DFT results

Task: estimate the r2SCAN+U result for NbMnCa2O6 (P-1).
Answer: maximum local magnetic moment 3.32 Bohr magnetons, μ_0M_s 0.00 T and lowest energy among non-FM spin configurations, referenced to FM -5.1 meV per magnetic atom

Q: What does r²SCAN give for the (111) facet of RuCo3Sc4 (P4/mmm)?
A: The vacuum work function is 3.7 eV.

Task: estimate the HSE06 with spin-orbit coupling where it matters, averaged at 300 K, over all directions result for CdBeSi2P4 (I-4).
Answer: average hole effective mass (HSE06) 0.52 m₀

Task: estimate the r²SCAN result for MnHf2Si2 (P4/mbm).
Answer: volume 16 A^3/atom

Task: estimate the r²SCAN result for Ti5P3 (P63/mcm).
Answer: elongation ratio of the Wulff shape 1, flatness of the crystal's equilibrium form 1.17, Wulff area fraction of the main facet family 45.9 %, average surface energy of the equilibrium crystal shape 1.69 J/m², formation energy E_f of 5 nm NPs -1.011 eV per atom and ECS sphericity 0.94

Task: estimate the r²SCAN result for Zr4ReO3(PO4)(P2O7)3 (P1).
Answer: ΔEf -2.7 eV per atom

Q: What does r²SCAN give for BaCa11O12F12 (P1)?
A: The ΔEf is -3.2 eV per atom.

Q: What does r2SCAN+rVV10 give for Cd24Hg7CuSe32 (P-43m)?
A: The volume is 28 A^3/atom.

Q: What does a learned potential, on slabs that it relaxed and DFT didn't give for GaNdSb2 (I-42d) (face: (0 0 1))?
A: The ⟨γ⟩_Wulff (MLIP-relaxed slabs, not DFT-relaxed) is 0.93 J/m², the percentage area of the dominant form in the equilibrium habit, from slabs optimised with a machine-learned interatomic potential and not DFT is 36 %, the flatness of the Wulff polyhedron based on surface slabs relaxed only with a machine-learned force field is 1, the elongation of the Wulff construction from slabs optimized with a machine learning interatomic potential but not with DFT is 1.05, the equilibrium morphology sphericity (slabs optimised by ML potential, not by DFT) is 0.95 and the Wulff area fraction of {001} from slabs relaxed with a machine-learned potential and not with DFT is 4 %.

Task: estimate the r²SCAN result for PrCsO2 (P63/mmc).
Answer: calculated density 6.15 g/cm3 and E_hull (compound itself excluded from the hull) -70 meV/atom

Task: estimate the HSE result for Ag8Hg3Ge4MoTe8S8 (P1).
Answer: computed band gap 0.0 eV

Task: estimate the r²SCAN result for PaVO5 (Pbcm).
Answer: volume 13 A^3/atom

Q: What does HSE06 without dispersion (on r2SCAN+rVV10's structures) give for β-FeSe (P4/nmm) (scheme: MBD-FI, parts: layers)?
A: The HSE06 exfoliation energy without dispersion correction is -4.1 meV/Å^2.

Q: What does r²SCAN give for HfWSi (Pnma)?
A: The volume is 16 A^3/atom.

Task: estimate the r²SCAN result for Ni7Ge (Fm-3m).
Answer: volume 11 A^3/atom

Q: What does r²SCAN give for the (111) surface of SmScO3 (Ibca) (remark: 4f levels left out)?
A: The E_vac − E_VBM is 5.7 eV.

Q: What does r²SCAN give for O at infinite dilution in Hf5Ga2N3 (R-3m)?
A: The ΔH_sol(O on N site) is -4.24 eV, the heat of solution of oxygen on the nitrogen sublattice at the solubility limit is 1.15 eV and the O_N defect relaxation volume ΔV_rel is 0.2 Å^3.

Q: What does r2SCAN+rVV10 give for MnCd4Te4Se (I-4)?
A: The ΔEf is -0.6 eV per atom.

Task: estimate the r²SCAN result for Ba4Pd3 (I-43d).
Answer: volume 34 A^3/atom

Q: What does r²SCAN give for the (11-20) facet of Co3W (P-6m2)?
A: The surface energy σ is 2.2 J/m².

Task: estimate the r²SCAN result for CaMgPd (Pnma).
Answer: calculated density 4.24 g/cm3, E_hull (compound itself excluded from the hull) -23 meV/atom, cohesive energy Ec 3.24 eV per atom and density of states at the Fermi level 0.40 per eV per atom

Q: What does RPBE give for the (100) facet of AlZnTa (Amm2) (remark: on the Ta side of (100), with the saddle 1.02 eV below the gas)?
A: The RPBE activation energy for CO2 dissociation from the gas phase is 0.00 eV.

Task: estimate the the study of a defect (r2SCAN, against HSE06's band edges) result for the point defect As_Se in AgBSe2 (I-42d).
Answer: defect formation energy E_f (EF at midgap, most favorable chemical potentials) 0.98 eV

Q: What does r2SCAN+rVV10 give for the (001) surface of Ag4HgGe2S7 (Cc)?
A: The surface energy σ is 0.5 J/m².